Simulation summary

formula & space group & functional & result \\
\hline
ordered Al₀.₇₅In₀.₂₅Te & Pm3̄m & PBEsol & theoretical band gap 0.00 eV \\
Ba₅Nb₄O₁₅ & P3̄m1 & r2SCAN+D3(BJ) & energy of formation -3.25 eV/atom \\